DFT results

Within r2SCAN meta-GGA, CrFeIr2 [P4/mmm] is found to have a chromium 3d occupation number per atom of 4.9, a band center ε_3d − EF of occupied Cr states of -2.19 eV, an iron 3d occupation number per atom of 6.5, a band center ε_3d − EF of occupied Fe states of -3.76 eV, an iridium 5d occupation number per atom of 8.0 and a band center ε_5d − EF of occupied Ir states of -3.41 eV.

Within r2SCAN meta-GGA, Ag7TeSe3 [Cm, #8] is found to have a DOS at EF with SOC of 0.51 per eV per atom.

Sn2In5Mg [Pbam, #55] was studied in r2SCAN meta-GGA, where its calculated band-gap energy equals 0.00 eV.

Na2KBO3 [Pmmn, #59] was studied in r2SCAN meta-GGA, where its Na quadrupolar coupling constant CQ (absolute value) equals 2.11 MHz, its highest NQR transition frequency for Na equals 1.10 MHz, its principal EFG component Vzz at the B site equals 2.65 ×10²¹ V/m², its boron electric field gradient (EFG) asymmetry parameter equals 0.09, its B quadrupolar coupling constant CQ (absolute value) equals 2.60 MHz and its highest NQR transition frequency for B equals 1.30 MHz.

FeHfSb [P-62m, #189] was studied in r2SCAN meta-GGA, where its Bader volume averaged over Hf sites equals 15.1 Å3, its Bader volume averaged over Fe sites equals 14.8 Å3 and its Bader volume averaged over Sb sites equals 24.6 Å3.

Within r²SCAN+U, TiMnMg30O32 [P4/mmm, #123] is found to have an energy above the hull (EAH) of 31 meV per atom and a density of 3.70 g/cm^3.

C17H13NO [P-1, #2] was studied in r²SCAN+rVV10, where its mean Bader charge on carbon atoms equals 0.10 e, its mean Bader charge on hydrogen atoms equals 0.06 e, its mean Bader charge on oxygen atoms equals -1.19 e and its mean Bader charge on nitrogen atoms equals -1.28 e.

PtPd2CuO6 [Cmmm, #65] was studied in HSE06 hybrid DFT, where its maximum absolute local magnetic moment on Cu (atomic-sphere integration) equals 0.76 Bohr magnetons and its maximum absolute local magnetic moment on O (atomic-sphere integration) equals 0.12 Bohr magnetons.